Simulation summary

tetragonal BiSn5Y8 (I-4), neutral H interstitial defect (H_i), periodic cell with 28 atoms
functional: r²SCAN
maximum displacement of a host atom from its unrelaxed position: 0.202 Å

In7PAs4Sb2 (R3m), neutral In-on-As antisite (site 4 of 4), 42-atom cell
functional: r2SCAN+SOC
computed electronic gap between occupied and empty levels: 0.000 eV

monoclinic Ca4SrO5 (C2/m), (010) facet, thickness t = 6.8 Å
functional: HSE
computed minimum direct band gap: 3.273 eV

rhombohedral Sn8AgAu6 (R-3)
functional: HSE
remark: doubtful: it includes the strain energy of another functional's geometry
E_form: -0.04 eV per atom

orthorhombic Pd3Ni2Fe3 (Cmmm)
functional: optPBE-vdW
magnetization M: 1.34 Bohr magnetons per atom

hexagonal FeCa6N5 (P63/mcm), neutral F interstitial defect (F_i), periodic cell with 24 atoms
functional: HSE
M_tot per cell: 5 μB
highest spin moment of any atom: 2.548 μB

rhombohedral Zr3C (R-3m), (11-20) facet, thickness t = 9.7 Å
functional: HSE
remark: doubtful: it includes the strain energy of another functional's geometry
E_surf: 2.16 J/m2

hexagonal AuV4C2S (P-6m2), neutral vacant S site (Va_S), periodic cell with 32 atoms
functional: BEEF-vdW
electronic DOS in a window of about ±0.4 eV centered on the Fermi energy: 0.722 states/eV per atom

cubic GaPd2Sc (Fm-3m), (110) facet, thickness t = 6.7 Å
functional: r²SCAN
electronic DOS in a window of about ±0.2 eV centered on the Fermi energy: 0.621 states/eV per atom

tetragonal BiGaPt2Zr2 (I-42d)
functional: HSEsol+SOC
computed minimum direct band gap: 1.114 eV
hole conductivity effective mass (directional harmonic mean): 0.450 m0

rhombohedral GeBi2S2Te2 (R3m), two-dimensional (2D) nanosheet, layer count 1
functional: HSE
computed energy gap: 1.23 eV

monoclinic PtLaGe3 (P2/m), (100) facet, thickness t = 8.5 Å
functional: HSE
computed energy gap: 0.00 eV

rock-salt gadolinium phosphide, (110) facet, thickness t = 10.0 Å
functional: HSE
remark: doubtful: it includes the strain energy of another functional's geometry
E_surf: 1.55 J/m2

monoclinic BiLuSr2O6 (P21/c), (010) facet, thickness t = 5.9 Å
functional: HSE12s+SOC
remark: doubtful: it includes the strain energy of another functional's geometry
E_surf: 1.14 J/m2

Ba2AgIn7 (P-4m2), neutral In vacancy (site 1 of 5), 30-atom cell, from the pure elements
functional: GGA-PBEsol
E_form: 0.60 eV

orthorhombic Nb10Se3O (Amm2)
functional: r2SCAN+rVV10
remark: doubtful: it includes the strain energy of another functional's geometry
mixing energy relative to Nb5O2 and Nb5Se2 in the I4/mmm structure: 60.72 meV per atom

stannite HgCu2SiTe4, Pd-on-Cu substitution (Pd_Cu), doped with 25% palladium
functional: r²SCAN
unit-cell parameter a: 6.136 Å
unit-cell parameter c: 12.02 Å
average bond length at the dopant site (4 nearest neighbors): 2.621 Å
volume change per atom: 0.934 %

orthorhombic MgLi2Cl4 (Cmmm), Zn-on-Mg substitution (Zn_Mg), site fraction 1/4
functional: HSE
computed largest energy gap near the Fermi level: 6.560 eV
computed electronic gap between occupied and empty levels: 6.560 eV

tetragonal Pd4RhCa5 (P4/mmm), (110) facet, thickness t = 9.9 Å
functional: HSE
computed energy gap: 0.00 eV

D022 niobium trialuminide, (100) facet, thickness t = 3.8 Å
functional: rev-vdW-DF2
electronic DOS in a window of about ±0.2 eV centered on the Fermi energy: 0.968 states/eV per atom

Ti3HfCN3 (Amm2)
functional: LDA
electronic DOS in a window of about ±0.4 eV centered on the Fermi energy: 0.372 states/eV per atom

Ir4Pt5 (I4/mmm), (100) surface, 16.5 Å film
functional: HSE03
work function: 5.18 eV

tetragonal AgNbHf2 (P4/mmm), (110) facet, thickness t = 7.1 Å
functional: r²SCAN
avg. NN distance r_NN: 2.859 Å
film thickness (nucleus to nucleus): 4.706 Å
minimum interatomic distance: 2.807 Å

tetragonal Rh4MnSr2Sb3 (P-4m2)
functional: MACE-MPA-0 (machine-learned potential)
remark: not the ground state
single-crystal elastic constant C44: 36.78 GPa
ν (Hill average): 0.339

orthorhombic CoFe2Nb3Ti6 (Cmmm)
functional: r²SCAN
remark: doubtful
bulk elastic modulus: 146 GPa

tetragonal InLa2Si2 (P4/mbm), Bi-on-Si substitution (Bi_Si), site fraction 1/12
functional: r²SCAN
energy of substitution: 0.32 eV

PdCo, slab cut parallel to the (10-10) plane, ≈9-Å-thick layer, film plane {211} in the underlying cubic frame
functional: GGA-PBEsol
magnetization M: 1.05 Bohr magnetons per atom

trigonal CrMgF6 (P312)
functional: GGA-PBEsol
electronic DOS in a window of about ±0.4 eV centered on the Fermi energy: 0.496 states/eV per atom
spin polarization ratio near the Fermi energy: 100 %
highest spin moment of any atom: 1.712 μB

triclinic Pt3SSe3Te2 (P1), I-on-Te substitution (I_Te) (site 1 of 2), site fraction 1/8
functional: GGA-PBEsol
electronic DOS in a window of about ±0.4 eV centered on the Fermi energy: 0.343 states/eV per atom

Al3Sc2Ge2, slab cut parallel to the (100) plane, ~10 Å thick, indexed on the ordered crystal's axes, outermost Al replaced by In
functional: WC
computed energy gap: 0.00 eV

tetragonal NiTaTi2 (P4/mmm)
functional: GGA-PBEsol
remark: doubtful: it relaxed to a cell whose proportions differ from the given one's by over 8%
computed energy gap: 0.00 eV

orthorhombic tritin tetroxide (Sn3O4) (Pbam), (100) facet, thickness t = 14.6 Å
functional: r²SCAN
remark: doubtful: it includes the strain energy of another functional's geometry
E_surf: 0.33 J/m2